{"formula": "diamond cubic Si", "sg": "Fd-3m", "case": "Au on Si's site next to Se on Si's site, charge 0, spin 1/2, about Cs symmetry, nucleus: Se with 3 Si at 2.42 Å and 1 Au at 2.76 Å, part of the defect, 2.76 Å from the atom with the most spin", "xc": "HSE06", "remark": "sensitive to the k-mesh; rough, as it's sensitive to the k-mesh; the isotropic part lacks core polarization; in a test radical the isotropic part was over 25% off the all-electron value", "isotropic ⁷⁷Se hyperfine coupling constant [MHz]": -13.5, "axial part b of the ⁷⁷Se hyperfine interaction (A∥ = a_iso + 2b) [MHz]": 1.88}